Relaxed structures from a DFT study of Cu on Al's site at the Al core of the 30° Shockley partial in AlAs (F-43m)

They can include metastable forms and reference structures, such as a clean host or a free molecule. Learned potentials proposed many of the starting structures, and made any amorphous part.

The host after the guest has left (288 Al and 288 As atoms), relaxed in r2SCAN:
576
Lattice="21.4726 -19.6914 0.9582 20.3661 19.6914 -0.876 0 0 16.0645" pbc="T T T"
As 12.514 9.409 -0.375
Al 14.848 10.218 -0.255
Al 28.777 10.28 -0.303
As 17.212 6.136 -0.204
As 24.19 6.144 -0.165
Al 19.533 6.952 -0.169
Al 26.494 6.978 -0.222
As 19.517 9.412 -0.186
As 26.473 9.429 -0.226
Al 21.837 10.235 -0.178
As 14.876 12.689 -0.234
Al 17.211 13.502 -0.157
Al 24.171 13.523 -0.171
As 21.947 2.86 -0.085
Al 17.266 3.674 -0.134
Al 24.248 3.689 -0.108
As 21.85 12.694 -0.145
As 17.272 15.966 -0.071
As 24.216 15.98 -0.095
Al 15.083 0.401 0.038
Al 22.079 0.405 0.04
Al 19.613 16.801 -0.042
As 12.782 -0.42 0.102
Al 26.914 -2.875 0.236
Al 12.936 -2.866 0.267
As 29.341 -6.963 0.387
As 31.687 -3.615 0.377
Al 10.693 -6.099 0.472
Al 31.668 -6.116 0.479
As 10.633 -3.643 0.478
As 8.402 -6.972 0.605
Al 6.176 -2.877 0.724
Al 34.05 -2.905 0.781
As 6.359 -0.42 0.862
Al 4.065 0.413 0.946
As 34.32 -0.432 1.106
As 41.246 -0.426 1.076
Al 38.966 0.419 1.125
As 4.253 2.875 1.202
Al 6.615 3.67 1.274
Al 34.606 3.788 1.434
As 6.659 6.141 1.371
Al 32.256 0.672 1.525
As 34.597 6.219 1.495
Al 9.006 6.916 1.549
As 32.279 3.047 1.645
Al 11.346 10.243 1.611
As 11.403 2.789 1.666
As 13.697 6.116 1.711
Al 29.953 7.026 1.667
As 29.943 9.464 1.684
Al 13.727 3.643 1.786
Al 27.693 3.717 1.828
As 20.707 6.136 1.847
As 27.661 6.166 1.782
Al 16.025 6.939 1.79
Al 23.019 6.96 1.839
As 16.019 9.406 1.765
As 22.996 9.414 1.827
Al 18.348 10.223 1.819
Al 25.309 10.242 1.791
As 25.311 12.692 1.826
As 18.456 2.861 1.891
As 25.414 2.863 1.908
Al 20.766 3.679 1.908
As 18.369 12.687 1.851
Al 20.697 13.512 1.871
Al 23.082 16.813 1.934
As 16.299 -0.417 2.045
Al 18.595 0.405 2.028
Al 25.571 0.411 2.034
As 20.752 15.972 1.953
As 23.274 -0.421 2.054
As 30.194 -0.41 2.053
Al 11.591 0.348 2.134
As 18.761 -16.812 2.196
Al 21.088 -15.984 2.165
As 21.149 -13.524 2.244
Al 21.144 -6.146 2.25
As 21.088 -3.69 2.18
Al 16.415 -2.87 2.189
Al 23.401 -2.877 2.19
Al 16.548 -12.672 2.295
Al 23.478 -12.707 2.256
As 16.539 -10.225 2.323
As 23.497 -10.243 2.283
Al 18.855 -9.413 2.281
Al 25.828 -9.438 2.329
As 18.83 -6.96 2.262
As 25.821 -6.97 2.301
Al 14.174 -6.144 2.33
As 14.118 -3.697 2.266
As 28.117 -3.684 2.285
Al 30.45 -2.877 2.338
Al 11.889 -9.406 2.438
As 11.865 -6.96 2.449
Al 28.149 -6.159 2.373
As 30.496 -10.288 2.469
As 32.837 -6.959 2.52
Al 7.255 -6.165 2.637
Al 9.562 -2.844 2.599
Al 35.18 -6.179 2.722
As 7.271 -3.727 2.716
As 35.228 -3.702 2.803
Al 37.588 -2.896 2.898
As 2.871 -0.414 2.944
Al 7.491 0.401 2.931
Al 0.578 0.416 3.009
As 37.757 -0.428 3.101
As 9.648 -0.525 3.248
Al 35.496 0.466 3.153
As 7.769 2.852 3.297
As 35.674 2.905 3.428
Al 33.441 7.018 3.524
Al 10.154 3.567 3.604
As 10.173 6.064 3.59
As 12.511 9.404 3.643
Al 31.084 3.805 3.677
As 31.119 6.232 3.664
Al 12.5 6.918 3.694
Al 28.777 10.259 3.708
As 14.952 2.841 3.825
As 17.212 6.132 3.812
As 24.187 6.141 3.847
Al 19.533 6.949 3.848
Al 26.489 6.975 3.795
As 19.515 9.408 3.83
As 26.47 9.423 3.789
Al 14.843 10.221 3.761
Al 21.835 10.23 3.839
As 14.868 12.696 3.783
Al 24.164 13.517 3.848
As 21.945 2.858 3.926
As 28.843 2.897 3.851
Al 17.266 3.672 3.881
Al 24.241 3.688 3.906
As 21.845 12.688 3.872
Al 17.205 13.505 3.858
As 17.259 15.971 3.944
As 24.202 15.974 3.928
As 19.791 -0.418 4.04
Al 22.085 0.403 4.038
Al 28.995 0.461 4.032
Al 19.6 16.803 3.97
As 12.897 -0.444 4.136
As 26.731 -0.426 4.072
Al 15.168 0.388 4.07
As 22.226 -16.813 4.165
Al 17.635 -15.972 4.219
Al 24.568 -15.994 4.176
As 17.604 -3.694 4.195
As 24.587 -3.697 4.22
Al 19.907 -2.873 4.173
As 17.676 -13.516 4.293
As 24.631 -13.529 4.264
Al 19.999 -12.698 4.259
Al 26.97 -12.726 4.332
As 20.009 -10.24 4.287
Al 15.376 -9.417 4.34
Al 22.331 -9.426 4.288
As 15.351 -6.971 4.323
As 22.314 -6.966 4.266
Al 24.638 -6.16 4.296
Al 17.659 -6.147 4.267
Al 12.979 -2.892 4.298
Al 26.906 -2.884 4.262
As 26.995 -10.254 4.351
As 13.063 -10.238 4.418
As 29.337 -6.965 4.408
As 31.684 -3.626 4.415
Al 29.33 -9.45 4.456
Al 10.732 -6.204 4.51
Al 31.667 -6.128 4.502
As 10.71 -3.778 4.545
As 8.409 -6.995 4.621
Al 6.155 -2.875 4.748
Al 34.045 -2.897 4.81
As 6.272 -0.413 4.916
Al 4.001 0.419 4.993
As 34.288 -0.419 5.13
As 41.209 -0.42 5.072
Al 38.917 0.42 5.135
As 4.239 2.878 5.23
Al 6.6 3.675 5.298
As 6.653 6.142 5.396
Al 34.594 3.784 5.474
As 34.59 6.216 5.52
Al 9.003 6.913 5.565
Al 11.344 10.241 5.628
Al 32.238 0.673 5.672
As 11.386 2.755 5.675
As 32.264 3.051 5.682
As 13.69 6.098 5.724
Al 29.944 7.02 5.69
As 29.942 9.453 5.697
Al 13.723 3.619 5.797
As 27.652 6.163 5.798
Al 16.019 6.93 5.804
As 16.015 9.399 5.777
As 22.993 9.407 5.844
Al 18.343 10.218 5.834
Al 25.306 10.228 5.808
As 25.3 12.676 5.842
As 18.468 2.86 5.904
As 25.399 2.86 5.922
Al 20.775 3.679 5.925
Al 27.676 3.717 5.863
As 20.709 6.135 5.862
Al 23.021 6.954 5.857
As 18.363 12.682 5.863
Al 20.689 13.507 5.886
Al 23.06 16.808 5.95
Al 18.651 0.407 6.047
As 20.735 15.967 5.965
As 16.378 -0.429 6.064
As 23.243 -0.427 6.065
As 30.164 -0.421 6.08
Al 11.6 0.31 6.106
Al 25.529 0.407 6.053
As 18.745 -16.814 6.216
Al 21.076 -15.985 6.182
As 21.081 -3.694 6.195
Al 16.453 -2.883 6.207
Al 23.392 -2.882 6.207
As 21.141 -13.525 6.261
Al 16.542 -12.676 6.316
Al 23.472 -12.709 6.273
As 16.534 -10.229 6.341
As 23.492 -10.245 6.3
Al 18.851 -9.416 6.298
As 18.825 -6.963 6.279
As 25.815 -6.973 6.321
Al 14.199 -6.175 6.347
Al 21.14 -6.15 6.266
As 14.167 -3.728 6.281
As 28.107 -3.688 6.309
Al 25.823 -9.441 6.351
Al 28.143 -6.162 6.395
Al 30.44 -2.884 6.377
As 30.494 -10.291 6.487
Al 11.908 -9.474 6.456
As 11.912 -7.051 6.465
As 32.835 -6.962 6.541
Al 7.246 -6.201 6.647
Al 9.563 -3.024 6.607
Al 35.174 -6.167 6.742
As 7.24 -3.763 6.731
As 35.214 -3.688 6.834
Al 37.575 -2.889 6.916
As 2.81 -0.418 6.966
Al 0.533 0.42 7.015
Al 7.347 0.403 6.994
As 37.718 -0.421 7.121
As 9.536 -0.627 7.223
Al 35.439 0.455 7.243
As 7.773 2.835 7.316
As 35.655 2.903 7.465
Al 10.17 3.562 7.622
As 10.172 6.058 7.604
Al 33.435 7.003 7.561
Al 31.075 3.808 7.726
As 31.107 6.235 7.681
Al 12.502 6.916 7.707
As 12.51 9.401 7.658
Al 28.774 10.247 7.723
As 14.965 2.844 7.835
As 17.215 6.134 7.825
Al 26.491 6.966 7.82
As 19.514 9.408 7.845
As 26.468 9.413 7.807
Al 14.843 10.218 7.773
As 14.869 12.69 7.792
As 21.949 2.857 7.947
As 28.83 2.89 7.863
Al 17.279 3.674 7.892
Al 24.247 3.684 7.934
As 24.187 6.137 7.867
Al 19.536 6.949 7.863
Al 21.834 10.228 7.855
As 21.839 12.685 7.887
Al 17.204 13.502 7.871
Al 24.157 13.51 7.862
As 24.182 15.965 7.939
Al 15.215 0.394 8.046
Al 28.942 0.448 8.041
As 17.258 15.966 7.952
Al 19.593 16.801 7.983
As 12.964 -0.466 8.064
As 19.802 -0.419 8.079
As 26.68 -0.427 8.074
Al 22.092 0.402 8.071
As 22.214 -16.811 8.181
Al 17.613 -15.974 8.242
Al 24.555 -15.987 8.199
As 17.615 -3.698 8.224
As 24.574 -3.701 8.238
Al 19.915 -2.874 8.197
As 17.668 -13.517 8.314
As 24.625 -13.525 8.282
Al 19.991 -12.699 8.277
As 20.002 -10.241 8.305
Al 22.325 -9.428 8.305
As 22.307 -6.968 8.284
Al 17.665 -6.151 8.291
Al 24.629 -6.162 8.314
Al 13.014 -2.919 8.29
Al 26.889 -2.88 8.283
Al 26.968 -12.733 8.359
As 26.993 -10.26 8.372
Al 15.377 -9.425 8.365
As 15.359 -6.978 8.353
As 29.336 -6.968 8.426
As 31.689 -3.623 8.438
As 13.068 -10.255 8.457
Al 29.328 -9.451 8.473
Al 10.755 -6.303 8.494
Al 31.665 -6.118 8.52
As 10.78 -3.901 8.501
As 8.408 -7.01 8.632
Al 6.127 -2.883 8.763
Al 34.043 -2.829 8.845
As 6.176 -0.423 8.967
Al 3.928 0.428 9.011
As 41.205 -0.424 9.082
Al 38.925 0.418 9.133
As 34.178 -0.368 9.197
As 4.234 2.879 9.246
Al 6.613 3.642 9.332
As 6.657 6.118 9.418
Al 34.541 3.77 9.51
As 34.587 6.209 9.553
Al 9.004 6.906 9.584
Al 11.344 10.242 9.644
As 11.441 2.796 9.688
As 32.233 3.03 9.682
As 13.706 6.125 9.738
Al 29.944 7.029 9.71
As 29.942 9.462 9.716
As 9.6 -0.634 9.807
Al 13.759 3.657 9.809
As 27.658 6.153 9.821
Al 16.033 6.944 9.819
As 16.02 9.409 9.792
Al 25.31 10.234 9.824
As 18.466 2.862 9.923
As 25.413 2.86 9.949
Al 20.775 3.679 9.943
Al 27.703 3.701 9.898
As 20.71 6.136 9.879
Al 23.022 6.956 9.875
As 22.996 9.411 9.86
Al 18.347 10.224 9.85
As 18.362 12.686 9.88
As 25.308 12.684 9.854
Al 20.687 13.508 9.902
As 30.073 -0.437 10.015
Al 11.804 0.366 10.037
As 20.728 15.967 9.98
Al 23.051 16.805 9.966
As 16.349 -0.421 10.088
As 23.25 -0.425 10.1
Al 18.633 0.408 10.072
Al 25.541 0.406 10.086
As 18.742 -16.815 10.228
Al 21.067 -15.982 10.197
As 21.081 -3.693 10.222
Al 16.451 -2.875 10.226
Al 23.392 -2.88 10.23
As 21.138 -13.523 10.276
Al 16.534 -12.678 10.339
Al 23.467 -12.707 10.291
As 23.488 -10.246 10.317
Al 18.849 -9.416 10.32
As 18.826 -6.962 10.305
As 25.808 -6.979 10.337
Al 21.14 -6.15 10.288
As 14.164 -3.718 10.306
As 28.09 -3.702 10.322
Al 32.201 0.677 10.336
As 16.534 -10.229 10.368
Al 25.819 -9.443 10.367
Al 14.196 -6.167 10.366
Al 28.134 -6.166 10.409
Al 30.406 -2.852 10.367
As 30.495 -10.296 10.502
Al 11.908 -9.465 10.487
As 11.909 -7.041 10.502
Al 9.596 -3.021 10.454
As 32.838 -6.962 10.555
Al 7.255 -6.184 10.659
Al 35.18 -6.172 10.75
As 7.265 -3.742 10.728
As 35.236 -3.702 10.829
Al 37.593 -2.891 10.929
Al 7.55 0.331 10.933
As 2.773 -0.423 10.986
Al 0.508 0.423 11.036
As 37.797 -0.433 11.129
Al 35.51 0.386 11.199
As 7.831 2.784 11.327
As 35.662 2.859 11.463
Al 10.201 3.565 11.645
As 10.183 6.061 11.617
Al 33.432 7.029 11.58
Al 31.136 3.846 11.726
As 31.106 6.272 11.707
Al 12.508 6.923 11.723
As 12.514 9.406 11.673
Al 28.778 10.264 11.741
As 17.217 6.138 11.843
Al 26.495 6.973 11.832
As 26.472 9.423 11.823
Al 14.847 10.221 11.79
As 14.871 12.691 11.808
As 14.961 2.856 11.855
As 28.89 2.868 11.885
Al 17.277 3.677 11.911
Al 24.247 3.685 11.948
As 24.19 6.14 11.884
Al 19.537 6.952 11.88
As 19.516 9.411 11.861
Al 21.836 10.232 11.871
As 21.844 12.69 11.901
Al 17.207 13.503 11.891
Al 24.163 13.518 11.875
As 24.199 15.972 11.944
As 21.947 2.859 11.966
As 17.263 15.967 11.976
Al 19.601 16.802 12.007
As 12.88 -0.436 12.115
As 19.785 -0.415 12.105
As 26.703 -0.423 12.115
Al 15.156 0.401 12.065
Al 22.083 0.404 12.096
Al 28.994 0.397 12.059
As 22.211 -16.809 12.194
Al 24.554 -15.986 12.214
Al 19.907 -2.87 12.219
Al 17.603 -15.984 12.252
As 17.672 -13.525 12.328
As 24.625 -13.523 12.297
Al 19.991 -12.701 12.294
As 20.005 -10.243 12.323
Al 22.327 -9.428 12.323
As 22.31 -6.969 12.303
Al 24.632 -6.16 12.331
Al 17.659 -6.141 12.312
As 17.603 -3.687 12.25
As 24.577 -3.7 12.257
Al 12.981 -2.89 12.295
Al 26.892 -2.876 12.297
Al 26.971 -12.734 12.372
As 26.997 -10.259 12.385
Al 15.375 -9.408 12.386
As 15.351 -6.96 12.379
As 29.343 -6.962 12.437
As 31.702 -3.599 12.428
As 13.065 -10.226 12.493
Al 29.332 -9.448 12.487
Al 10.734 -6.199 12.496
Al 31.67 -6.1 12.527
As 10.717 -3.771 12.484
As 8.411 -6.99 12.647
Al 6.149 -2.868 12.77
Al 34.082 -2.868 12.839
As 6.231 -0.41 12.898
Al 32.286 0.677 12.938
Al 3.967 0.421 12.98
As 41.224 -0.424 13.127
As 34.42 -0.449 13.239
Al 38.942 0.415 13.167
As 4.248 2.875 13.249
Al 6.632 3.628 13.328
As 6.664 6.11 13.419
Al 34.576 3.779 13.489
As 34.602 6.216 13.556
Al 9.007 6.908 13.594
As 11.435 2.804 13.716
As 32.291 3.008 13.698
Al 29.947 7.045 13.728
As 29.94 9.481 13.742
Al 11.344 10.244 13.658
As 9.456 -0.552 13.769
Al 13.747 3.659 13.831
As 13.706 6.128 13.756
As 27.663 6.161 13.833
Al 16.032 6.946 13.836
As 16.023 9.411 13.81
Al 25.31 10.24 13.839
As 18.458 2.863 13.942
Al 27.71 3.705 13.87
As 20.709 6.136 13.896
Al 23.021 6.958 13.889
As 22.997 9.413 13.876
Al 18.35 10.226 13.867
As 18.37 12.689 13.897
As 25.308 12.689 13.869
Al 20.697 13.513 13.919
As 25.42 2.864 13.961
Al 20.769 3.679 13.96
As 20.75 15.973 13.998
Al 23.081 16.811 13.979
As 16.293 -0.41 14.115
As 23.257 -0.421 14.12
As 30.303 -0.359 14.064
Al 11.636 0.352 14.088
Al 18.595 0.407 14.092
Al 25.549 0.41 14.102
As 18.748 -16.815 14.24
Al 21.073 -15.983 14.213
As 21.083 -3.69 14.238
Al 16.42 -2.864 14.246
Al 23.394 -2.877 14.245
As 21.144 -13.523 14.293
Al 16.545 -12.67 14.348
Al 23.473 -12.705 14.307
As 23.496 -10.242 14.332
Al 18.854 -9.412 14.334
As 18.828 -6.958 14.319
As 25.823 -6.967 14.35
Al 21.142 -6.146 14.303
As 14.122 -3.686 14.327
As 28.126 -3.676 14.328
As 16.539 -10.223 14.381
Al 25.827 -9.434 14.379
Al 14.174 -6.136 14.385
Al 28.151 -6.148 14.419
Al 30.446 -2.808 14.362
As 30.496 -10.295 14.516
Al 11.889 -9.399 14.505
As 11.867 -6.954 14.525
Al 9.545 -2.851 14.471
As 32.837 -6.958 14.565
Al 7.252 -6.171 14.673
As 7.265 -3.736 14.739
Al 35.183 -6.185 14.772
As 35.24 -3.717 14.853
Al 7.546 0.371 14.904
Al 37.594 -2.894 14.952
As 2.854 -0.416 15.005
Al 0.568 0.417 15.061
As 37.808 -0.434 15.176
Al 35.551 0.45 15.214
As 7.809 2.818 15.352
As 35.687 2.898 15.47
As 10.179 6.072 15.636
Al 33.437 7.032 15.573
Al 10.182 3.579 15.655
Al 31.114 3.801 15.684
As 31.121 6.235 15.711
Al 12.507 6.925 15.741
As 14.947 2.856 15.875
As 28.866 2.898 15.894
Al 29.046 0.454 16.011
As 19.78 -0.415 16.108
As 26.764 -0.416 16.114
As 22.225 -16.811 16.208
Al 24.568 -15.993 16.221
Al 19.901 -2.87 16.23
Al 17.635 -15.972 16.268
As 17.682 -13.515 16.341
As 24.632 -13.528 16.311
Al 20.001 -12.696 16.309
As 20.013 -10.238 16.337
Al 22.334 -9.423 16.337
As 22.319 -6.963 16.316
Al 24.641 -6.154 16.343
Al 17.655 -6.14 16.322
As 17.595 -3.687 16.256
As 24.594 -3.692 16.269
Al 26.975 -12.732 16.374
As 26.998 -10.258 16.395
Al 15.373 -9.405 16.393
As 15.344 -6.957 16.383
As 13.059 -10.219 16.487
Al 29.332 -9.449 16.501
